Crystal	System	Method	Remark	Result
surface decomposition of AlH(CH$_3$)* to Al(CH$_3$)* + H* on the Al termination of Al$_3$Ti(110)	-	harmonic transition-state theory on r2SCAN+rVV10//rev-vdW-DF2	the same calculation in rev-vdW-DF2 missed its lab check on barriers	log₁₀ of the forward rate constant k$_f$ (s⁻¹) at 200 °C 10.4; log₁₀ of the forward rate constant k$_f$ (s⁻¹) at 300 °C 11.0; log₁₀ of the forward rate constant k$_f$ (s⁻¹) at 400 °C 11.4; log10 of the reverse rate coefficient in s⁻¹ per surface site at 300 °C, for unit coverages of the reacting species 10.8
bcc Fe	substitutional copper impurity	RPBE	this method missed its lab check	trace of the relaxation volume tensor 3.4 Å3; dE_f/dε for biaxial strain in the (110) plane, tension positive -42 meV/%; strain derivative of the defect formation energy under uniaxial tension along [100] -11 meV/%